Simulation summary

r2SCAN+rVV10 gives CsNi2As2 (space group I4/mmm) a mean atomic volume of 22.3 A^3/atom.
HSE gives La8C3N12 (space group P-31m) a theoretical density of 5.18 g cm⁻³ and a formation energy ΔE_cp relative to the most competing phases of 29 meV atom⁻¹.
r²SCAN gives the (21-31) facet of intermetallic ErPt2Al3 (space group P6/mmm) a surface energy σ of 1.63 J/m².
r²SCAN gives GeSi (space group P3112) a mean atomic volume of 23.1 A^3/atom.